{"compound": "Be1 K2 O2", "space_group": "P2_1/c", "method": "HSE", "high-frequency dielectric constant": 2.50, "refractive index": 1.58, "optical birefringence": 0.004, "reflectivity below the band gap": 0.051, "electronic polarizability [Å³ per formula unit]": 6.32}
{"compound": "beta-MnO2", "space_group": "P42/mnm", "experimental value": "refractive index 2.4 (pyrolusite, at 589 nm)", "method": "r2SCAN+U and HSE06", "high-frequency dielectric constant": 8.50, "ionic dielectric constant ε_ion": 13.4, "refractive index": 2.92, "optical birefringence": 0.204, "reflectivity below the band gap": 0.239, "electronic polarizability [Å³ per formula unit]": 4.73}
{"compound": "Bi1 O6 Pd1 Te1", "space_group": "P-31c", "method": "HSE", "high-frequency dielectric constant": 5.83, "refractive index": 2.42, "optical birefringence": 0.210, "reflectivity below the band gap": 0.172, "electronic polarizability [Å³ per formula unit]": 17.8}
{"compound": "YSb3O9", "space_group": "Cmcm", "method": "r²SCAN", "high-frequency dielectric constant": 3.89, "ionic dielectric constant ε_ion": 10.3, "refractive index": 1.97, "optical birefringence": 0.045, "reflectivity below the band gap": 0.107, "electronic polarizability [Å³ per formula unit]": 19.3}
{"compound": "In1 La1 O6 Te1", "space_group": "P312", "method": "HSE", "high-frequency dielectric constant": 3.52, "refractive index": 1.88, "optical birefringence": 0.075, "reflectivity below the band gap": 0.093, "electronic polarizability [Å³ per formula unit]": 14.1}
{"compound": "Ba2 Ge1 O10 Si3", "space_group": "P2_1", "method": "HSE", "high-frequency dielectric constant": 2.62, "refractive index": 1.62, "optical birefringence": 0.032, "reflectivity below the band gap": 0.056, "electronic polarizability [Å³ per formula unit]": 20.7}
{"compound": "As6 Bi1 K3 Se12", "space_group": "P-3", "method": "r2SCAN and r2SCAN+rVV10", "high-frequency dielectric constant": 7.52, "ionic dielectric constant ε_ion": 6.04, "refractive index": 2.74, "optical birefringence": 0.628, "reflectivity below the band gap": 0.217, "electronic polarizability [Å³ per formula unit]": 103}
{"compound": "Ga1 La1 O1 Se2", "space_group": "Pca2_1", "method": "HSE", "high-frequency dielectric constant": 6.02, "refractive index": 2.45, "optical birefringence": 0.069, "reflectivity below the band gap": 0.177, "electronic polarizability [Å³ per formula unit]": 16.5}
{"compound": "fergusonite terbium niobate", "method": "r²SCAN", "high-frequency dielectric constant": 4.49, "ionic dielectric constant ε_ion": 15.0, "refractive index": 2.12, "optical birefringence": 0.114, "reflectivity below the band gap": 0.129, "electronic polarizability [Å³ per formula unit]": 9.56}
{"compound": "Au2 In2 S1 Se3", "space_group": "C2", "method": "r2SCAN and r2SCAN+rVV10", "high-frequency dielectric constant": 7.97, "ionic dielectric constant ε_ion": 4.69, "refractive index": 2.82, "optical birefringence": 0.097, "reflectivity below the band gap": 0.227, "electronic polarizability [Å³ per formula unit]": 34.5}
{"compound": "Ba2 O6 Os1 Sm1", "space_group": "Fm-3m", "method": "r2SCAN and HSE06", "remark": "has imaginary modes", "high-frequency dielectric constant": 4.78, "refractive index": 2.19, "optical birefringence": 0.000, "reflectivity below the band gap": 0.139, "electronic polarizability [Å³ per formula unit]": 20.2, "ω_LO,max [cm^-1]": 724}
{"compound": "CsCl-type rubidium bromide", "space_group": "Pm-3m", "experimental value": "RbBr (Fm-3m): electronic permittivity 2.33, refractive index 1.553 (single crystal, at 589 nm, 298 K)", "method": "r2SCAN and r2SCAN+rVV10", "high-frequency dielectric constant": 2.79, "ionic dielectric constant ε_ion": 3.50, "refractive index": 1.67, "optical birefringence": 0.000, "reflectivity below the band gap": 0.063, "electronic polarizability [Å³ per formula unit]": 6.04}
{"compound": "Br1 P7 Sr2", "space_group": "P2_13", "method": "HSE", "high-frequency dielectric constant": 5.93, "refractive index": 2.44, "optical birefringence": 0.000, "reflectivity below the band gap": 0.175, "electronic polarizability [Å³ per formula unit]": 35.9}
{"compound": "Ba1 C1 Co1 F2 O3", "space_group": "P6_3", "method": "r2SCAN+U and HSE06", "high-frequency dielectric constant": 2.78, "ionic dielectric constant ε_ion": 7.09, "refractive index": 1.67, "optical birefringence": 0.116, "reflectivity below the band gap": 0.063, "electronic polarizability [Å³ per formula unit]": 8.97}
{"compound": "Sr3Co(CN)3", "space_group": "P63/m", "method": "r²SCAN", "high-frequency dielectric constant": 5.50, "ionic dielectric constant ε_ion": 6.44, "refractive index": 2.35, "optical birefringence": 0.209, "reflectivity below the band gap": 0.162, "electronic polarizability [Å³ per formula unit]": 25.2}
{"compound": "La2 Mn1 O2 Se2", "space_group": "Cmc2_1", "method": "HSE", "high-frequency dielectric constant": 5.85, "refractive index": 2.42, "optical birefringence": 0.091, "reflectivity below the band gap": 0.172, "electronic polarizability [Å³ per formula unit]": 21.5}
{"compound": "O18 Ru7 Sr2", "space_group": "P-1", "method": "PBEsol+U", "high-frequency dielectric constant": 13.8, "ionic dielectric constant ε_ion": 13.4, "refractive index": 3.71, "optical birefringence": 0.285, "reflectivity below the band gap": 0.331, "electronic polarizability [Å³ per formula unit]": 60.6}
{"compound": "Al1 As1 Ge1 Sr2", "space_group": "P2_1/m", "method": "HSE", "high-frequency dielectric constant": 11.7, "refractive index": 3.42, "optical birefringence": 0.756, "reflectivity below the band gap": 0.300, "electronic polarizability [Å³ per formula unit]": 27.3}
{"compound": "CaCrSi4O10", "space_group": "P4/ncc", "method": "r2SCAN+U and HSE06", "high-frequency dielectric constant": 2.61, "ionic dielectric constant ε_ion": 3.27, "refractive index": 1.61, "optical birefringence": 0.015, "reflectivity below the band gap": 0.055, "electronic polarizability [Å³ per formula unit]": 17.2}
{"compound": "Cu3NbSeS3", "space_group": "R3m", "method": "HSE", "high-frequency dielectric constant": 5.69, "refractive index": 2.39, "optical birefringence": 0.022, "reflectivity below the band gap": 0.168, "electronic polarizability [Å³ per formula unit]": 24.6}
{"compound": "F1 In1 O3 Te1", "space_group": "P2_1/c", "method": "r2SCAN and r2SCAN+rVV10", "high-frequency dielectric constant": 3.76, "ionic dielectric constant ε_ion": 7.09, "refractive index": 1.94, "optical birefringence": 0.212, "reflectivity below the band gap": 0.102, "electronic polarizability [Å³ per formula unit]": 9.81}
{"compound": "Ba2 Ga1 In1 S5", "space_group": "Cmc2_1", "method": "r2SCAN and r2SCAN+rVV10", "high-frequency dielectric constant": 5.45, "ionic dielectric constant ε_ion": 8.47, "refractive index": 2.33, "optical birefringence": 0.113, "reflectivity below the band gap": 0.160, "electronic polarizability [Å³ per formula unit]": 32.4}
{"compound": "SrPdWO6", "space_group": "P312", "method": "r²SCAN", "high-frequency dielectric constant": 5.17, "ionic dielectric constant ε_ion": 10.2, "refractive index": 2.27, "optical birefringence": 0.657, "reflectivity below the band gap": 0.151, "electronic polarizability [Å³ per formula unit]": 17.5}
{"compound": "Ba2ScGaS5", "space_group": "Cmc21", "method": "r2SCAN and r2SCAN+rVV10", "high-frequency dielectric constant": 5.36, "ionic dielectric constant ε_ion": 7.35, "refractive index": 2.32, "optical birefringence": 0.121, "reflectivity below the band gap": 0.157, "electronic polarizability [Å³ per formula unit]": 31.6}